First-principles data

bare CoSi2(111) slab whose topmost trilayer is Si–Co–Si, O atom (in O3Ru; bonded to Ru, and to Si and Co of the surface) of reacted RuO4 (split into O3Ru (on Co and Si) and O (on Co and Si)), adsorbed at a surface density of 0.91 × 10¹⁴ per cm² by r2SCAN+rVV10 (remark: other products may be lower) -> interatomic distance between bonded O and Ru atoms 2.02 Å, O–Si bond length to the surface 1.68 Å, O–Co bond length to the surface 1.90 Å, height above the topmost non-hydrogen atom of the adsorbate-free surface 1.1 Å